InScYN3 [Imm2, #44] was studied in DFT (PBE), where its CBM effective mass equals 0.39 m₀.
MgGeNP [P3m1, #156] (+2% strain applied along the [11-20] axis) was studied in optB88-vdW, where its CBM effective mass equals 0.31 m₀.
LiAgF2 [R-3m] (-3% uniaxial strain along [1-100], other dimensions held) was studied in DFT (PBE), where its CBM effective mass equals 1.05 m₀.
Within GLLB-SC, InGaAl2Se6 [Cm] is found to have a CBM effective mass of 0.31 m₀.